Simulation summary

Compound  Space group  System  Method  Remark  Log10 of the vacancies per host atom needed to trap half of the O (100 °C)  Log10 of the vacancies per host atom needed to trap half of the O (400 °C)  Log10 of the vacancies per host atom needed to trap half of the O (800 °C)
Ti2AlN  P63/mmc  O trapped at a vacancy of Al  r2SCAN+rVV10 on rescaled r2SCAN geometries  not checked against measurements  -10.6  -6.3  -4.3